First-principles data

| crystal | symmetry | case | functional | result |
|---|---|---|---|---|
| orthorhombic SrScAgSeTe2 | Cmcm | - | PET-OMAD-S+D3(BJ) (machine-learned potential) | ΔH_f -1.23 eV atom⁻¹ |
| TaW5Mo6 | Immm | (001) surface, 6.7 Å film | HSE06 | WF 4.86 eV |